Computed values

Task: estimate the PBEsol+DMFT result for a (10-10) slab of trigonal NiMnSe2 (No. 164) (thickness t = 12.6 Å).
Answer: largest long-lived d-shell local moment in the paramagnetic state 4.242 Bohr magnetons and instantaneous d-shell moment (maximum over sites) 4.314 Bohr magnetons

Task: estimate the PBEsol+DMFT result for tetragonal Rh2KP2 (No. 139).
Answer: largest long-lived d-shell local moment in the paramagnetic state 0.047 Bohr magnetons, instantaneous d-shell moment (maximum over sites) 1.216 Bohr magnetons and quasiparticle mass enhancement factor m*/mb 1.050

Task: estimate the PBEsol+DMFT result for manganese-site platinum in monoclinic MnCa2SbO6 (No. 11) (1-in-4 replacement) (remark: not the ground state).
Answer: largest long-lived d-shell local moment in the paramagnetic state 4.668 Bohr magnetons and instantaneous d-shell moment (maximum over sites) 4.704 Bohr magnetons

Q: What does PBEsol+DMFT give for orthorhombic InTi (No. 51)?
A: The largest long-lived d-shell local moment in the paramagnetic state is 0.476 Bohr magnetons, the instantaneous d-shell moment (maximum over sites) is 1.723 Bohr magnetons and the quasiparticle mass enhancement factor m*/mb is 1.470.

Task: estimate the PBEsol+DMFT result for Mo2CrRuN4 (P3m1).
Answer: largest long-lived d-shell local moment in the paramagnetic state 0.308 Bohr magnetons and instantaneous d-shell moment (maximum over sites) 1.926 Bohr magnetons

Q: What does PBEsol+DMFT give for ZrNbCoSi2 (I-4m2)?
A: The largest long-lived d-shell local moment in the paramagnetic state is 0.686 Bohr magnetons and the instantaneous d-shell moment (maximum over sites) is 1.737 Bohr magnetons.

Task: estimate the PBEsol+DMFT result for aluminum-site vanadium in rhombohedral perovskite AlBiO3 (dopant: V, 7.14%).
Answer: largest long-lived d-shell local moment in the paramagnetic state 1.945 Bohr magnetons and instantaneous d-shell moment (maximum over sites) 2.140 Bohr magnetons

Task: estimate the PBEsol+DMFT result for trigonal Mn3Ta (No. 156) (remark: not the ground state).
Answer: largest long-lived d-shell local moment in the paramagnetic state 3.330 Bohr magnetons and instantaneous d-shell moment (maximum over sites) 3.554 Bohr magnetons

Q: What does PBEsol+DMFT give for Co substituting for Rh in BiRhF6 (R-3) (1 in 4) (remark: doubtful: the run may have ended in a false, metastable or unconverged electronic or spin state)?
A: The largest long-lived d-shell local moment in the paramagnetic state is 2.849 Bohr magnetons and the instantaneous d-shell moment (maximum over sites) is 2.873 Bohr magnetons.

Q: What does PBEsol+DMFT give for a neutral vacancy on the copper sublattice in tetragonal Cu2AgCl4 (No. 111) (28-site supercell)?
A: The largest long-lived d-shell local moment in the paramagnetic state is 0.006 Bohr magnetons and the instantaneous d-shell moment (maximum over sites) is 0.158 Bohr magnetons.

Q: What does PBEsol+DMFT give for rhombohedral Pd3Rh2 (No. 166)?
A: The largest long-lived d-shell local moment in the paramagnetic state is 0.197 Bohr magnetons, the instantaneous d-shell moment (maximum over sites) is 1.350 Bohr magnetons and the quasiparticle mass enhancement factor m*/mb is 1.232.

Task: estimate the PBEsol+DMFT result for monoclinic FeTeO3F (No. 14) (remark: not the ground state).
Answer: largest long-lived d-shell local moment in the paramagnetic state 4.741 Bohr magnetons and instantaneous d-shell moment (maximum over sites) 4.766 Bohr magnetons

Q: What does PBEsol+DMFT give for Ru4FeAl5 (P4/mmm)?
A: The largest long-lived d-shell local moment in the paramagnetic state is 1.499 Bohr magnetons and the instantaneous d-shell moment (maximum over sites) is 2.122 Bohr magnetons.

Q: What does PBEsol+DMFT give for molybdenum-site tantalum in triclinic MoWTi2C3 (No. 1) (1-in-4 replacement)?
A: The largest long-lived d-shell local moment in the paramagnetic state is 0.108 Bohr magnetons and the instantaneous d-shell moment (maximum over sites) is 1.739 Bohr magnetons.

Task: estimate the PBEsol+DMFT result for manganese-site zinc (14-fold site) in orthorhombic Fe4Mn8Y (No. 71) (1-in-16 replacement).
Answer: largest long-lived d-shell local moment in the paramagnetic state 1.557 Bohr magnetons and instantaneous d-shell moment (maximum over sites) 2.497 Bohr magnetons

Q: What does PBEsol+DMFT give for hexagonal Co6Ge2Si (No. 189)?
A: The largest long-lived d-shell local moment in the paramagnetic state is 0.510 Bohr magnetons, the instantaneous d-shell moment (maximum over sites) is 1.475 Bohr magnetons and the quasiparticle mass enhancement factor m*/mb is 1.832.